Simulation summary

YMgPt₄Ga₂ [R-3m] | r²SCAN | volume per atom: 17 Å^3/atom
TlPuHF₆ [P1] | r²SCAN | volume per atom: 17 Å^3/atom
La2MgZrO6 [P21/c] | r²SCAN | volume per atom: 13 Å^3/atom
HoNi₉In₂ [P4/mbm] | r²SCAN | volume per atom: 13 Å^3/atom
GdTm(PO₄)₂ [I-4m2] | r²SCAN | volume per atom: 12 Å^3/atom
Na2BaCeSe4 [P2/m] | r²SCAN+rVV10 | volume per atom: 29 Å^3/atom
Rb₂TlTiI₆ [P-1] | r²SCAN+U+rVV10 | volume per atom: 43 Å^3/atom
MnRuAl₁₂ [Amm2] | r²SCAN | volume per atom: 15 Å^3/atom
CrF₃·2H₂O [P2₁/c] | r²SCAN+U+rVV10 | volume per atom: 9 Å^3/atom
Ca₂NiPt₃Si₄ [P-4m2] | r²SCAN | volume per atom: 17 Å^3/atom
Nb₄FeGe₃ [I4/mcm] | r²SCAN | volume per atom: 16 Å^3/atom
CaPd₃P [P4/nmm] | r²SCAN | volume per atom: 18 Å^3/atom
TiNbCu₂Ge₄ [P4mm] | r²SCAN | volume per atom: 15 Å^3/atom
Co₃MnN₄ [I-42m] | r²SCAN | volume per atom: 10 Å^3/atom
Y₄In₂O [P2₁/m] | r²SCAN | volume per atom: 26 Å^3/atom
TiV₄Ir₅ [Pmma] | r²SCAN | volume per atom: 14 Å^3/atom
La₄Co₂Sn [Cc] | r²SCAN | volume per atom: 27 Å^3/atom
Ba₂BiMnO₆ [Fm-3m] | r²SCAN+U | volume per atom: 14 Å^3/atom
Ni₂RhPdSi₂ [P4mm] | r²SCAN | volume per atom: 12 Å^3/atom
RbNi(SeO₄)₂ [R-3] | r²SCAN+U | volume per atom: 15 Å^3/atom
Ca₂(BO₃)(OH)·H₂O [P1] | r²SCAN | volume per atom: 11 Å^3/atom
Ca₅Y₃Se₈ [R-3m] | r²SCAN+rVV10 | volume per atom: 25 Å^3/atom
Mn₅(HAsO₄)₂(AsO₄)₂·4H₂O [C2/c] | r²SCAN+U | volume per atom: 11 Å^3/atom
YCu₄Zn [F-43m] | r²SCAN | volume per atom: 15 Å^3/atom